Computed values

| crystal | symmetry | case | theory | result |
|---|---|---|---|---|
| rubidium silver bismuth chloride (100) | I4/m, no. 87 | slab thickness = 3.7 Å | r2SCAN+D3(BJ)-ATM | electron affinity 5.41 eV |
| Fe<sub>2</sub>NbO<sub>9</sub>Sr<sub>3</sub> | P-3m1, no. 164 | neutral Sr vacancy (site 2 of 2), 45-atom simulation cell | N12-SX | total spin magnetic moment of the cell 25 μ_B; largest atomic spin magnetic moment 3.805 μ_B |